Simulation summary

Task: estimate the r2SCAN result for the (100) surface of SrTiO3 (space group P21/m) (21.5 Å film).
Answer: E_surf 0.94 J m⁻²

Q: What does r2SCAN+D3(BJ) give for HgInTeI (space group P3m1)?
A: The Hill-averaged shear modulus G_H is 10.19 GPa, the isotropic Young's modulus in the Voigt–Reuss–Hill (VRH) scheme is 26.00 GPa, the elastic constant C11 is 43.48 GPa, the elastic constant C12 is 13.28 GPa, the elastic constant C13 is 10.68 GPa and the elastic constant C33 is 24.82 GPa.